Calculated properties

With r²SCAN+rVV10, we obtain for a surface Hf atom (bonded to 6 O, and to 2 O of the adsorbate; 3.1 Å below the adsorbate-free surface's top heavy atom) beside reacted CF3COOH (split into C2F3O2 (on Hf) and H (on O)) on amorphous HfO2 with 6.7 OH per nm² (coverage 0.84 per nm²) (remark: one small patch, and a learned potential made the glass; other products may be lower) a smallest bond length d(Hf–O) of 2.04 angstrom, a distance from Hf to its farthest bonded O neighbor of 2.34 angstrom, a min. Hf-O bond length (O in adsorbate) of 2.30 angstrom and a longest Hf–O(ads) bond length of 2.54 angstrom.